Crystal & Symmetry & Method & Result \\
\hline
Bi2PdO5 & Pnma & r2SCAN & average Bader volume of Bi 20.6 Å³; average Bader volume of Pd 11.1 Å³; average Bader volume of O 13.4 Å³ \\
SrCoNpO5 & C2/c & r2SCAN+U & average Bader volume of Sr 18.0 Å³; average Bader volume of Co 11.8 Å³; average Bader volume of Np 14.0 Å³; average Bader volume of O 15.6 Å³ \\